Computed values

Si0.6Ta0.4O1.6N0.4 in contact with monolayer molybdenum ditelluride
functional: dielectric-dependent PBE0
remark: a learned potential made the glass; this method failed its lab check
calculated energy gap of the insulator: 5.468 eV

Fm-3m ceria (110) deposited on Pnma molybdenum trioxide (100)
functional: r²SCAN+rVV10
W_sep: 0.44 J/m²
closest atomic contact across the interface: 2.58 Å
interface dipole barrier: -1.26 eV

P42/n Hf3Ge (110) deposited on P63/mmc magnesium (0001)
functional: r²SCAN+rVV10
W_sep: 2.37 J/m²
closest atomic contact across the interface: 2.97 Å
work function of Hf3Ge minus that of Mg: 0.02 eV

junction between Al0.875Ga0.125As0.4375P0.5625 and gallium arsenide, pseudomorphic on GaAs(001)
functional: HSE06 with spin–orbit coupling
conduction band discontinuity ΔEc (positive if higher in GaAs): 0.110 eV
valence band discontinuity ΔEv (positive if higher in Al0.875Ga0.125As0.4375P0.5625): -0.695 eV
calculated band gap Eg of Al0.875Ga0.125As0.4375P0.5625: 1.890 eV
calculated band gap Eg of GaAs: 1.304 eV

silver (111)/cuprite-type cuprous oxide (111)
functional: r²SCAN+rVV10
metal–substrate distance: 1.94 Å

P63/mmc hafnium (10-11) deposited on Pca21 hafnium oxide (110)
functional: r²SCAN+rVV10
closest atomic contact across the interface: 2.02 Å
interface dipole barrier: 1.54 eV

InAlP2 (001) contacted by HfRu
functional: r²SCAN with HSE06 band edges
remark: this method failed its lab check
φBn: 1.08 eV
φBp: 1.15 eV

Pa-3 platinum diphosphide (100) deposited on I4/mmm Ba2ZnN2 (001)
functional: r²SCAN+rVV10
W_sep: 1.35 J/m²
closest atomic contact across the interface: 1.68 Å
interface dipole barrier: 4.43 eV